Simulation summary

Within DFT-r2SCAN, W on Hf's site next to interstitial H in monoclinic HfO2 (space group P21/c) (net spin 0 μB at charge +3 and 1 μB at charge +2) (remark: the pair isn't bound at some charges; such values missed their lab check) is found to have an emission FWHM at 0 K for electron capture in charge state +3 of 0.53 eV.
Within DFT-r2SCAN, the complex formed by a substitutional Au impurity and interstitial Si in diamond cubic Si (net spin 1 μB at charge 0 and 0 μB at charge -1, in a metastable form at charge -1) (remark: it has rearranged away from the named sites; one charge is never the lowest (negative U); one charge would lose its carrier to a band; such values missed their lab check) is found to have a spectral width of the emission at T = 0 K (h⁺ capture, initial q = -1) of 0.04 eV.